DFT (PBEsol) predicts that an atomically thin sheet of Sn$_5$GeSi$_6$P$_{12}$ has an enthalpy of mixing from the two-dimensional end members GeSiP$_2$ and SnSiP$_2$ of the same structure type of 2.504 meV/atom.